Within DD-PBE0 on r2SCAN geometries, one additional Ge atom in an amorphous SiOₓ network with x = 1.5 (total cell charge 0, mean over cells of the lowest-energy site) (remark: not checked against measurements; the glass is a bond-switching model) is found to have a solution energy (against a free Ge atom) of -1.52 eV. Within PBEsol on r2SCAN geometries, one excess Mo atom in hydrogenated a-SiCN at 21 at.% H (total cell charge 0, mean over cells of the lowest-energy site) (remark: not checked against measurements; the glass is a bond-switching model; the guest binds to a flaw of the glass in some cells; the glass settled further in some cells) is found to have a solution energy (against bulk Mo) of 0.83 eV and a solution energy (against a free Mo atom) of -6.28 eV. Cl trapped at a vacancy of Si in cubic Ni3Si (Pm-3m) (chlorine absorbed from gaseous Cl2 at a site bordered by 12 Ni, counting the cost of creating the vacancy by moving one Si to its elemental phase) was studied in PBEsol on rescaled r2SCAN geometries (remark: not checked against measurements), where its solution energy (without zero-point energy) equals 4.56 eV and its solution energy (with zero-point energy from r2SCAN) equals 4.56 eV. Within r2SCAN+rVV10, one CO molecule in glassy As2Se3 (guest in the most stable position of one cell, its centre 3.2 Å from the nearest atom of the empty glass, nearest guest–host pair O–As at 3.23 Å) (remark: not checked against measurements; a learned potential made the glass) is found to have a solution energy (from the free gas, negative if bound) of -0.26 eV and a zero-point correction to the solution energy of 0.02 eV. Within RPBE on r2SCAN geometries, an extra K atom in amorphous W4N (relaxed from the largest voids, mean over sites) (remark: not checked against measurements; a learned potential made the glass) is found to have a solution energy (against bulk K) of 4.47 eV. B trapped at a vacancy of Ti in orthorhombic TiSi2 (Cmcm) (B (3 Si, 3 Ti neighbours), host Si moved off lattice sites, vacancy formation included, B vs. B2H6 minus released H2, Ti vs. elemental Ti) was studied in PBEsol on rescaled r2SCAN geometries (remark: not checked against measurements), where its solution energy (without zero-point energy) equals 4.30 eV and its solution energy (with zero-point energy from r2SCAN) equals 3.96 eV. Within r²SCAN, the point defect Be_C in trigonal Ta2C (P-3m1) (remark: not checked against measurements) is found to have a solution energy (against bulk Be and diamond) of 3.42 eV. Y on Ni's site in Ni2Si (Pnma) (the lowest of the inequivalent sites) was studied in RPBE on r2SCAN geometries (remark: not checked against measurements), where its solution energy (against bulk Y and bulk Ni) equals 1.72 eV. Within RPBE on r2SCAN geometries, the point defect Pd_C in cubic ZrC (Fm-3m) (remark: not checked against measurements) is found to have a solution energy (against bulk Pd and diamond) of 3.36 eV. Within r²SCAN, Cl trapped at a vacancy of N in WN (Pm-3m) (Cl next to 4 W and 8 N, including the vacancy's formation, Cl taken from Cl2 gas, removed N referred to the pure element) (remark: not checked against measurements) is found to have a solution energy (without zero-point energy) of 2.96 eV and a solution energy (with zero-point energy) of 3.01 eV. Within r²SCAN, interstitial C in TaSi2 (P6222) (most stable site, C next to 2 Si and 1 Ta, C taken from diamond) (remark: not checked against measurements) is found to have a solution energy (without zero-point energy) of 3.45 eV. Within PBEsol on r2SCAN geometries, interstitial Ca in Ta5N6 (P63/mcm) (remark: not checked against measurements) is found to have a solution energy (against bulk Ca) of -0.12 eV.